Calculated properties

## PtHfSi [Pnma, orthorhombic], (0 0 1) face, 7.6 Å thick
GGA-PBE results
surface formation energy: 2.28 J m⁻²

## WNbSi4 [P21/m, monoclinic], (0 1 0) face, 4.6 Å thick
MACE-MPA-0 (machine-learned potential) results
surface formation energy: 1.76 J m⁻²

## CoLiPO4 [I-4, tetragonal], (1 0 0) face, 7.1 Å thick
WC results
remark: doubtful: it includes the strain energy of another functional's geometry
surface formation energy: 0.80 J m⁻²

## PbPdSr4 [Pmn21, orthorhombic], (1 0 0) face, 5.3 Å thick
PET-OMat-S (machine-learned potential) results
surface formation energy: 0.22 J m⁻²